Within PBEsol, Li2SrSnSe4(100) surface (space group I-42m) (7.0 Å film) is found to have a surface energy of 0.3 J/m².
Within PBEsol, InTeS2(11-20) surface (space group R-3m) (7.5 Å film) is found to have a surface energy of 0.3 J/m².
Nb5In(110) surface (space group P4/mmm) (7.2 Å film) was studied in r2SCAN, where its surface energy equals 2.1 J/m².
Mn2CoZn(110) surface (space group P4mm) (6.0 Å film) was studied in HISS (remark: doubtful: it includes the strain energy of another functional's geometry), where its surface energy equals 0.8 J/m².
Within r2SCAN, the (11-20) surface of LaSF (lanthanum fluorosulfide) (space group P-6m2) (4.1 Å film) is found to have a surface energy of 0.6 J/m².
LaRuSn3(100) surface (space group I4mm) (9.5 Å film) was studied in r2SCAN+SOC, where its surface energy equals 0.9 J/m².
Rb2HOBr(010) surface (space group P21/m) (11.0 Å film) was studied in r2SCAN+rVV10, where its surface energy equals 0.3 J/m².
Within r2SCAN, the (11-20) surface of Ti2CSb (space group R-3m) (4.8 Å film) is found to have a surface energy of 1.8 J/m².
Within r2SCAN, RhPt(110) surface (space group P4/nmm) (7.7 Å film) is found to have a surface energy of 2.4 J/m².
TaVGe(010) surface (space group Pnma) (3.4 Å film) was studied in HSE06 (remark: doubtful: it includes the strain energy of another functional's geometry), where its surface energy equals 2.6 J/m².
Within r2SCAN+rVV10+SOC, In3Al2P3Sb2(010) surface (space group Cm) (4.2 Å film) (remark: doubtful: it includes the strain energy of another functional's geometry) is found to have a surface energy of 0.6 J/m².
Within optB88-vdW, HfZrRuRh(110) surface (space group F-43m) (4.6 Å film) (remark: doubtful: it includes the strain energy of another functional's geometry) is found to have a surface energy of 1.9 J/m².